the aqueous [Si(C$_2$H$_4$NO$_2$)$_2$(OH)$_4$]²⁻ ion (octahedral, singlet, ligand bound by 2 amine N; ligand, in any protonation state: glycinate) was studied in ωB97M-V/SMD//B3LYP-D4 with no outer waters, where its lowest Wiberg bond order from Si to the ligand's amine N equals 0.37, its highest Wiberg bond order from Si to the ligand's amine N equals 0.40, its minimum Si–OH Wiberg bond order equals 0.58 and its Si–OH Wiberg bond order (highest value) equals 0.60.